crystal  space group  case  functional  result
gallium aluminum phosphide GaAl2P3  Cc, no. 9  -  HSE06  valence band complexity factor N_v*K* from HSE06 2.9; m_h* in the lightest direction (HSE06) 0.60 mₑ; HSE06-calculated hole mass m_h along the highest-mass direction 0.63 mₑ; minimum same-k energy spacing between the topmost valence band and the next near the valence band maximum in HSE06 0.00 eV; assured p-type complexity factor at the HSE06 level 2.9; assured hole density-of-states effective mass (HSE06) 1.25 mₑ
Cu1 In1 Si1 Te4(100) surface  I-4, no. 82  -  r2SCAN+rVV10  surface energy per unit area 0.49 J/m²
silver tin selenide Ag2SnSe3  Cc, no. 9  temperature: 300, doping: 19  r2SCAN's bands with HSE06's correction to the gap (with spin-orbit coupling)  calculated bandgap including spin-orbit coupling (negative if the bands overlap) 1.19 eV
Cu-Ag-Al compound Cu2Ag3Al  P-62m, no. 189  -  r2SCAN  enthalpy of formation 0.03 eV/atom
1T-vanadium disulfide(0001) surface  -  -  r2SCAN+rVV10  surface energy per unit area 0.20 J/m²
barium tantalum oxide Ba3Ta4O12  Im-3m, no. 229  -  r2SCAN+rVV10  calculated energy gap 0.00 eV
Bi12 Ge1 O20  I23, no. 197  -  HSE06  HSE06 minimum same-k energy spacing from the lowest conduction band to the next near the conduction band minimum (up to 5 eV) 0.00 eV
europium ruthenium oxide Eu5Ru2O12  C2/m, no. 12  -  r2SCAN  elongation of the Wulff shape 1.17; Wulff shape flatness 1.1; largest {hkl} Wulff area fraction 43 %; weighted surface energy of the Wulff shape 1.078 J/m²; formation energy E_f of 5 nm NPs -2.412 eV/atom; equilibrium morphology sphericity 0.90